| formula | space group | system | theory | result |
|---|---|---|---|---|
| La2Te3MoO12 | Pnma | point defect Bi(Te) (6-fold site), 1/12 substitution | HSE06 hybrid DFT | substitution energy 1.41 eV |
| HfGeSiN4 | Cm | - | r2SCAN meta-GGA | calculated largest Eg near the Fermi energy 2.338 eV; calculated energy gap between occupied and unoccupied states 2.338 eV |
| SrLa2P2N6 | P-1 | - | r2SCAN meta-GGA | lattice parameter along the a axis 5.833 angstrom; unit cell dimension b 6.015 angstrom; unit-cell edge length c 6.033 angstrom |
| Ti2RhSi2 | C2/m | - | DFT (PBEsol) | calculated bandgap energy 0.00 eV |